crystal	symmetry	system	theory	remark	semilocal ionisation energy [eV]	semilocal electron affinity [eV]
(100) Ag₂CdSiTe₂Se₂ surface	C2	-	r²SCAN+rVV10	-	5.18	4.08
Sr₃Al₂O₆ (tristrontium aluminate)	P2₁	(001) surface	r²SCAN+rVV10	about 1.4 eV more on a face of like energy	4.01	0.54